formula	space group	system	functional	calculated Eg [eV]
TlZnI3	C2/m	-	GW (G0W0 from r2SCAN)	4.44
Sc3Rh2Pt	P4/mmm	-3% biaxial strain in the (001) plane	HISS	0.00
V2Ti3Si4	P21/c	+1.5% biaxial strain in the (001) plane, other dimensions held	GGA-PBEsol	0.00
Zn2AuGaSe4	Amm2	-	rev-vdW-DF2	0.00